Computed values

With PBEsol, we obtain for O solute at the Σ13 (510)/[001] symmetrical tilt grain boundary of bcc W (solute concentration at the boundary of 1 atom/0.77 nm²) (remark: the same calculation in r2SCAN missed its lab check) a segregation energy from an interstitial site in bulk W (negative if bound) (most stable site) of -3.21 eV.